| formula | symmetry | method | ΔHf [eV atom⁻¹] |
|---|---|---|---|
| NaAg2AlF6 | R-3 | r2SCAN | -2.65 |